* BaPbZr2O6 (I4mm): MACE-MPA-0 (machine-learned potential) (remark: without LO-TO splitting) top zone-centre optical mode 757 1/cm
* HfZrN₂ (P4/mmm), uniaxial strain ε = +1% along [100]: DFT (PBEsol) (remark: without LO-TO splitting) top zone-centre optical mode 522 1/cm
* BaB₆ (Pm-3m), +1.5% (111) biaxial strain: PET-OMat-S (machine-learned potential) (remark: without LO-TO splitting) top zone-centre optical mode 1048 1/cm
* HgZnSeTe (R3m), -2% (10-10) biaxial strain: Stillinger-Weber (force field) (remark: without LO-TO splitting) top zone-centre optical mode 311 1/cm
* YIn₂GaP₄ (Pmm2): MACE-MPA-0 (machine-learned potential) (remark: without LO-TO splitting) top zone-centre optical mode 268 1/cm
* Ta₂NbN₃ (R32), +1.6% (10-10) biaxial strain: DFT (LDA) (remark: without LO-TO splitting) top zone-centre optical mode 579 1/cm
* ZrN (P6₃/mmc), biaxially strained by -1.5% in the (11-20) plane, cell otherwise fixed: PET-MAD-S 1.6 (machine-learned potential) (remark: without LO-TO splitting) top zone-centre optical mode 665 1/cm
* TeSe (P3₂21), +1.6% (0001) biaxial strain: DFT (LDA) (remark: without LO-TO splitting) top zone-centre optical mode 181 1/cm